Simulation summary

At the HSE06 level, As substituting for Ta in TaPd in P4/nmm (1 in 16) shows a ΔE_sub of 0.55 eV. According to r2SCAN, a vanadium-on-Cr substitution in rhombohedral Cr3InMg2S8 in R-3m, No. 166 (1 out of 6) (remark: not the ground state) has a total spin magnetic moment of the cell of 17 μ_B and a maximum spin magnetic moment on a single atom of 2.929 μ_B. At the PBEsol level, Au substituting for Co (12-fold site) in Ti4Co7Ge3Si3 in R3m (1 in 14) shows a mean density of states in a window of roughly ±0.4 eV centred on E_F of 0.826 states/eV per atom. According to HSE06, a C_N center (site 3 of 6) in orthorhombic AlIn3N8Sc4 in Pmm2, No. 25 (1 out of 16) has a theoretical widest band gap in the vicinity of the Fermi level of 1.046 eV and a theoretical E_LUMO − E_HOMO of 0.000 eV. At the HSE12s level, monoclinic Ag2CrCs2Te4 in C2/m, No. 12 shows a theoretical electronic band gap of 0.00 eV. According to PBEsol, monoclinic CdPbRb4SnZn in Cm, No. 8 has an E_form of -0.14 eV/atom. At the LDA level, a rhombohedral Mo3V4(0001) slab in R-3m, No. 166 (12.4 Å thick layer) (remark: doubtful: it includes the strain energy of another functional's geometry) shows a surface energy of 3.46 J/m2. According to r2SCAN+SOC, a rhombohedral AgAuBaMg(11-20) slab in R3m, No. 160 (4.7 Å thick layer) has a work function of 3.12 eV. At the PBEsol+DMFT level, a rhombohedral CTaTiZn(11-20) slab in R3m, No. 160 (4.6 Å thick layer) shows a maximum PM-phase persistent d-shell moment of 0.193 μ_B, a largest instantaneous d-shell magnetic moment of 1.591 μ_B and a m*/m_band of 1.087. According to PET-OMat-S (machine-learned potential), a Cu_Ge center in trigonal CoGa3Ge2Sc3 in P31m, No. 157 (1 out of 6) has a ΔE_sub of 0.68 eV. At the r2SCAN level, orthorhombic Ag3CuLiZn4 in Imm2, No. 44 shows a mean atomic volume of 14.7 Å³/atom. According to HLE17, a 2D sheet of monoclinic Cl6IrMn in C2, No. 5 (1-layer-thick film) has a CBM depth below vacuum of 8.47 eV.